Calculated properties

BeCuAgSnTe$_4$ (I$\bar{4}$, no. 82); optB86b-vdW; mixing enthalpy with respect to I$\bar{4}$ BeCu$_2$SnTe$_4$ and I$\bar{4}$ BeAg$_2$SnTe$_4$ 1.318 meV/atom